Simulation summary

formula  space group  case  method  result
Ag2Sc3AsTe4  R-3m  -  r2SCAN  rigidity modulus 26 GPa; Young's modulus E 68 GPa
(B3P4H16)(BF4)  P2_1/m  -  r2SCAN+rVV10  rigidity modulus 4 GPa; Young's modulus E 11 GPa
Zn9Ga4Te11  Pm  (100) slab  r2SCAN+rVV10  surface formation energy 0.5 J/m2
Ba4PbZr2PoO12  R3  -  r2SCANh  calculated band gap with SOC 2.40 eV; mass per unit volume 7.20 g/cc; energy relative to competing phases 7 meV/atom
Al3AsS3  Cm  (001) slab  r2SCAN  surface formation energy 0.5 J/m2
K2Cr3Hf4Si3O24  C2  -  r2SCAN  electronic dielectric constant 3.38; wavenumber of the softest optical phonon 21 cm⁻¹; max. Gamma-point phonon frequency (incl. LO/TO splitting) 1094 cm⁻¹; largest principal value of Z*(Hf) 6.57 e; maximum refractive index n over all polarization directions 1.85
ScGaAs2  Pmc2_1  -  r2SCAN  high-frequency dielectric constant ε∞ (r2SCAN) 10.33
Sr7Bi3O2  I4/mmm  -  the bands' velocities (r2SCAN, with PBEsol's spin-orbit correction)  unscreened free-carrier plasma energy (r2SCAN meta-GGA, any SOC correction included) 1.87 eV